DFT results

compound  symmetry  theory  volume [Å³ per atom]
BiZn4TeSBr  I-4m2  MACE-MPA-0 (machine-learned potential)  23.8